Computed values

r2SCAN + one-dimensional multiphonon theory with HSE06 coupling predicts that interstitial Au in monoclinic HfO2 (space group P21/c) (net spin 1 μB at charge 0 and 0 μB at charge -1) (remark: one charge is never the lowest (negative U); one vibration describes it poorly; depends on where the coupling is taken; such values missed their lab check badly, and real capture can be far faster) has an electron-capture cross section of the 0 charge state at 300 K, direct multiphonon process of 1e-15 cm².